{"compound": "rubidium chromium selenide (RbCrSe2)", "space_group": "C2/c, #15", "method": "TASK", "maximum spin magnetic moment on a single atom [μB]": 3.079}
{"compound": "TaC", "space_group": "Cmcm", "system": "on the lattice of TaB", "method": "TM", "density of electronic states g(E) within roughly 0.2 eV on either side of the Fermi level [states/eV per atom]": 0.486, "mean Fermi velocity ⟨vF⟩ [10⁵ m/s]": 6.386}
{"compound": "gallium fluoride (Ga2F3)", "space_group": "C2/m, #12", "method": "HSE06 hybrid DFT", "photon energy at which the absorption coefficient reaches 10 μm⁻¹ [eV]": 3.954, "reflectance at 589 nm [%]": 11.74, "index of refraction n for 589 nm light": 2.043, "extinction coefficient κ (λ = 589 nm)": 0.000, "index of refraction n for 193 nm light": 1.563, "extinction coefficient κ (λ = 193 nm)": 0.676}
{"compound": "Ti-Mo-Co compound Ti4MoCo", "space_group": "Cmmm, #65", "method": "EAM (force field)", "volume [A^3/atom]": 16.3}
{"compound": "InAl5AsSb5", "space_group": "P3m1", "method": "OFR2", "volume [A^3/atom]": 28.9}
{"compound": "BeAg2GeS4", "space_group": "I-42m, #121", "system": "on the lattice of BeAg2SnS4", "method": "r2SCAN meta-GGA", "elastic constant C33 [GPa]": 88.90, "elastic constant C44 [GPa]": 31.20, "VRH Poisson's ratio": 0.289, "longitudinal sound speed in the polycrystalline material [km/s]": 4.550, "transverse sound velocity vt of the polycrystalline aggregate [km/s]": 2.480, "Debye temperature derived from elastic moduli [K]": 297.9}
{"compound": "cesium uranium oxide (Cs2U2O7)", "space_group": "C2/m, #12", "system": "+0.75% biaxial strain in the (001) plane", "method": "r²SCAN+D3(BJ)", "volume [A^3/atom]": 19.7}
{"compound": "Mg5Ni3O8", "space_group": "R-3m", "system": "spins 120° order", "method": "DFT-LDA", "maximum spin magnetic moment on a single atom [μB]": 1.514, "relative energy E_rel (ferromagnetic start = 0) [meV per Ni atom]": 27.75}
{"compound": "InAlPAs", "space_group": "P3m1, #156", "system": "-3% uniaxial strain along [1-100]", "method": "GFN1-xTB (tight binding)", "volume [A^3/atom]": 23.1}
{"compound": "LiSeAsTe", "space_group": "Cm, #8", "method": "HSE06 hybrid DFT", "calculated energy band gap [eV]": 0.29}
{"compound": "YTi2Co3", "space_group": "P4/mmm", "system": "on the lattice of YHf2Co3", "method": "MS2", "calculated energy band gap [eV]": 0.00}
{"compound": "barium molybdenum tungsten selenide (BaMoW2Se3)", "space_group": "P2_1/m, #11", "method": "r2SCAN meta-GGA", "density of electronic states g(E) within roughly 0.4 eV on either side of the Fermi level [states/eV per atom]": 0.388}
{"compound": "SnVS2Se2", "space_group": "P-3m1, #164", "method": "DFT-LDA", "min. optical phonon freq. at Γ (imag. as negative) [1/cm]": 33.41}
{"compound": "magnesium indium hafnium oxide (MgIn2HfO6)", "space_group": "R-3, #148", "method": "GGA-PBEsol", "harmonic average of the effective mass of holes over crystal directions [mₑ]": 1.635, "VRH Poisson's ratio": 0.273, "longitudinal sound speed in the polycrystalline material [km/s]": 5.749, "transverse sound velocity vt of the polycrystalline aggregate [km/s]": 3.213, "Debye temperature derived from elastic moduli [K]": 460.6}
{"compound": "epsilon-Co3N", "system": "-1.5% biaxial strain in the (11-20) plane, other dimensions held", "method": "vdW-DF2", "density of electronic states g(E) within roughly 0.2 eV on either side of the Fermi level [states/eV per atom]": 1.299, "spin polarisation in the vicinity of the Fermi level [%]": -31.83, "maximum spin magnetic moment on a single atom [μB]": 0.598}
{"compound": "C4H4I2CdN2", "space_group": "C2/c, #15", "method": "r²SCAN+D3(BJ)", "harmonic average of the effective mass of holes over crystal directions [mₑ]": 0.674, "polycrystalline shear modulus in the Voigt-Reuss-Hill approximation [GPa]": 7.58, "Young's modulus (Voigt–Reuss–Hill average) [GPa]": 19.53, "VRH Poisson's ratio": 0.288}
{"compound": "MnZnF4", "space_group": "Pnc2", "method": "SOGGA11", "remark": "not the ground state; doubtful: it includes the strain energy of another functional's geometry", "total energy with respect to the P-1 structure [meV per atom]": -1.07}
{"compound": "Lu6TeO12", "space_group": "R-3, #148", "system": "on the lattice of Sc6TeO12", "method": "HSE06+BSE", "index of refraction at 589 nm (excitons included)": 1.998}
{"compound": "Ga-Sn-Bi compound GaSnBi2", "space_group": "Fm-3m, #225", "method": "rMS-RPBEl", "density of electronic states g(E) within roughly 0.2 eV on either side of the Fermi level [states/eV per atom]": 0.609}
{"compound": "Li2CuBiS4", "space_group": "I-42m", "method": "HSE06 hybrid DFT", "remark": "doubtful: it includes the strain energy of another functional's geometry", "heat of formation [eV atom⁻¹]": -0.59}
{"compound": "SnSe", "space_group": "F-43m", "method": "MACE-MPA-0 (machine-learned potential)", "total energy with respect to the I4/mmm structure [meV per atom]": 220.5}
{"compound": "Cu3AsS4", "space_group": "I-42m", "system": "-2.4% biaxial strain in the (100) plane", "method": "r2SCAN meta-GGA", "density of electronic states g(E) within roughly 0.2 eV on either side of the Fermi level [states/eV per atom]": 0.055, "strain energy Es [meV per atom]": 6.904, "mean biaxial stress (tension positive) [GPa]": -2.470}
{"compound": "magnesium scandium nitride (Mg2ScN)", "space_group": "R-3m, #166", "system": "on the lattice of Mg2InN", "method": "r2SCAN meta-GGA", "elastic constant C44 [GPa]": 20.51, "VRH Poisson's ratio": 0.326, "longitudinal sound speed in the polycrystalline material [km/s]": 6.525, "transverse sound velocity vt of the polycrystalline aggregate [km/s]": 3.313, "Debye temperature derived from elastic moduli [K]": 430.4}
{"compound": "yttrium nickel selenide (Y5NiSe4)", "space_group": "I4/m, #87", "system": "+0.8% biaxial strain in the (001) plane", "method": "HISS", "volume [A^3/atom]": 23.9}
{"compound": "Sc4SbS2", "space_group": "Cmcm, #63", "system": "-4.5% biaxial strain in the (001) plane, other dimensions held", "method": "PET-OMAD-S (machine-learned potential)", "strain energy Es [meV per atom]": 54.78, "mean biaxial stress (tension positive) [GPa]": -10.85}
{"compound": "alpha-NbPd3", "system": "+1.2% biaxial strain in the (001) plane", "method": "PET-MAD-S 1.6 (machine-learned potential)", "strain energy Es [meV per atom]": 3.545, "mean biaxial stress (tension positive) [GPa]": 3.065}
{"compound": "rubidium lithium chromium iodide (Rb2LiCrI6)", "space_group": "P-3m1, #164", "method": "r²SCAN0", "maximum spin magnetic moment on a single atom [μB]": 3.323}
{"compound": "Li4Ta3NbO12", "space_group": "Im-3m", "method": "HSE06 hybrid DFT", "mass per unit volume [g/cc]": 5.893, "average nearest-neighbor distance ⟨dNN⟩ [angstrom]": 2.121, "cell length a [angstrom]": 7.841, "Li-site bond length averaged over the 12 nearest neighbours [angstrom]": 2.772}
{"compound": "Bi6O8S", "space_group": "R-3, #148", "method": "DFT-LDA", "calculated energy band gap [eV]": 1.90}
{"compound": "cobalt gold silicide (CoAu7Si2)", "space_group": "I4/mmm, #139", "method": "MACE-MPA-0 (machine-learned potential)", "elastic constant C44 [GPa]": 33.55, "VRH Poisson's ratio": 0.406, "longitudinal sound speed in the polycrystalline material [km/s]": 3.251, "transverse sound velocity vt of the polycrystalline aggregate [km/s]": 1.293, "Debye temperature derived from elastic moduli [K]": 167.5}
{"compound": "iron rhodium telluride (FeRh2Te4)", "space_group": "P-1, #2", "method": "HISS", "density of electronic states g(E) within roughly 0.4 eV on either side of the Fermi level [states/eV per atom]": 0.292, "maximum spin magnetic moment on a single atom [μB]": 2.754}
{"compound": "stannite-type Cu2ZnGeSe4", "method": "r²SCAN+rVV10", "remark": "doubtful: the gap is so narrow that the bands may be crossed or inverted", "calculated energy band gap [eV]": 0.11, "expt.": "Cu2ZnGeSe4 (phase not stated): band gap 1.63 eV (direct)"}